Compound & Symmetry & Functional & Remark & Total magnetic moment per atom [μ_B/atom] \\
\hline
monoclinic Cu$_2$GeTe$_2$S & Cc, No. 9 & DFT-r2SCAN & - & 0.00 \\
Cu4MnSe4 & I-42m & r2SCAN+rVV10 & - & 0.36 \\
monoclinic Sc$_{12}$Al$_{11}$AsN$_{24}$ & Pm, No. 6 & DFT-HSE06 & - & 0.00 \\
RhInSb & F-43m & DFT-r2SCAN & - & 0.00 \\
chalcopyrite CuBS$_2$ & - & HSE06+D3 & - & 0.00 \\
rhombohedral Pd$_3$Cu & R$\bar{3}$m, No. 166 & DFT-r2SCAN & the magnetic order is undecided & 0.19 \\
Nb36OsSi23 & Pmm2 & DFT-r2SCAN & - & 0.00 \\
trirutile CoTa$_2$O$_6$ & - & r2SCAN+U & - & 0.00 \\
Pr2Ni2Tl & Cmmm & DFT-r2SCAN & 4f moments left out & 0.00 \\
Ti7O13 & P-1 & r2SCAN+U & the magnetic order is undecided & 0.05 \\
monoclinic BaBi$_4$O$_9$ & P2/c, No. 13 & DFT-r2SCAN & - & 0.00 \\
orthorhombic Sr$_3$Hg$_2$Tl & Cmmm, No. 65 & DFT-r2SCAN & - & 0.00 \\
Ti3TcZn2 & No. 164 & DFT-r2SCAN & - & 0.00 \\
trigonal Y$_3$C$_2$ & P$\bar{3}$m1, No. 164 & rev-vdW-DF2 & - & 0.00 \\
monoclinic BaCu$_2$Ga$_2$ & C2/c, No. 15 & DFT-r2SCAN & - & 0.00 \\
tetragonal MnRuSn$_4$ & I422, No. 97 & DFT-r2SCAN & the magnetic order is undecided & 0.00 \\